First-principles data

When a periodic (111) heterostructure of alternating BaTiO₃ and CaTiO₃ perovskite layers (space group P1, fully relaxed cell, 3/1 cation-plane repeat) is calculated with r²SCAN+rVV10 (remark: not checked against measurements), the mean Ba–X distance (X = bonded atom) is 2.812 Å, the minimum bond length around Ba is 2.726 Å, the Ba effective coordination number is 11.8, the maximum displacement d_max of Ba from its ideal site is 0.14 Å, the mean Ca–X distance (X = bonded atom) is 2.585 Å and the minimum bond length around Ca is 2.454 Å.